According to r2SCAN, BaCa3Se4 (P4/mmm, no. 123) (pressurized to 6 GPa) has a calculated minimum direct band gap of 2.098 eV.
According to CAM-B3LYP, Be2Cd2S3Se (Amm2, no. 38) (pressurized to 7.5 GPa) has a calculated minimum direct band gap of 5.524 eV.